Simulation summary

cubic strontium titanate (initial space group: Pm-3m) was studied in PBE, where its formation energy equals -3.14 eV/atom. In experiments on it, the formation enthalpy is -398.9 kcal/mol. YSc2InN4 (space group P2/m) was studied in r²SCAN+D3(BJ), where its formation energy equals -1.60 eV/atom. Within RPBE+D3, rutile tin dioxide (space group P4₂/mnm) is found to have a formation energy of -1.59 eV/atom. As measured, SnO2 (P42/mnm) has a formation enthalpy of -580.7 kJ/mol (tetragonal, 298 K). pentatitanium trisilicide (Ti₅Si₃) (space group P6₃/mcm) was studied in MACE-MPA-0 (machine-learned potential), where its formation energy equals -0.78 eV/atom. When it is measured, the formation enthalpy is -579 kJ/mol, or -0.75 eV/atom (hexagonal). Within PET-OMat-S (machine-learned potential), Ag₆InSn (space group P4/mmm) is found to have a formation energy of -0.03 eV/atom. NbWO₄ (space group I4̄m2) was studied in PBE, where its formation energy equals -2.16 eV/atom. SrCaScGeO6 (space group F-43m) was studied in vdW-DF2 (remark: doubtful: it includes the strain energy of another functional's geometry), where its formation energy equals -2.75 eV/atom. MgHfTa₂O₈ (space group P2) was studied in MACE-MPA-0 (machine-learned potential), where its formation energy equals -3.22 eV/atom. Within PET-OMat-S (machine-learned potential), ZnAl₂ZrN₄ (space group Pm) is found to have a formation energy of -1.11 eV/atom. Within MACE-MPA-0 (machine-learned potential), Ba₂BiTaO₆ (space group R3̄) is found to have a formation energy of -2.70 eV/atom. Within PBEsol, NiWSi₄ (space group F222) is found to have a formation energy of -0.07 eV/atom. PtPd₂NiSi₄ (space group Pm) was studied in PBE (remark: doubtful: it includes the strain energy of another functional's geometry), where its formation energy equals -0.53 eV/atom. ordered In₀.₅Ga₀.₅P (space group Aem2) was studied in PBEsol, where its formation energy equals -0.29 eV/atom. Within r²SCAN, NbCo₂Al (space group P4/mmm) (remark: doubtful: it includes the strain energy of another functional's geometry) is found to have a formation energy of -0.26 eV/atom. ordered PbS₀.₅Se₀.₅ (space group P4/mmm) was studied in SevenNet-l3i5 (machine-learned potential), where its formation energy equals -0.55 eV/atom. WNbSSe₃ (space group P3m1) was studied in rev-vdW-DF2, where its formation energy equals -0.80 eV/atom. ordered CsPbCl₁.₅Br₁.₅ (space group Cm) was studied in MACE-MPA-0 (machine-learned potential), where its formation energy equals -1.55 eV/atom. Within LAK, GaInO₃ (space group Cm) (remark: doubtful: it includes the strain energy of another functional's geometry) is found to have a formation energy of -2.01 eV/atom. Within PET-MAD-S 1.6 (machine-learned potential), NaTlIn₂C₂ (space group P6̄m2) is found to have a formation energy of 0.76 eV/atom. Within PET-OMat-S (machine-learned potential), VReS₃Te (space group P3m1) (remark: doubtful: it includes the strain energy of another functional's geometry) is found to have a formation energy of -0.40 eV/atom. Within PBEsol, Ge2Si3 (space group Imm2) is found to have a formation energy of 0.01 eV/atom. Within PBE, LiCNS (space group P6₃mc) is found to have a formation energy of -0.39 eV/atom. Within rev-vdW-DF2, TaMo₃SeTe₇ (space group P3m1) is found to have a formation energy of -0.30 eV/atom. LiScTe₂ (space group R3̄m) was studied in PET-OMat-S (machine-learned potential), where its formation energy equals -1.18 eV/atom.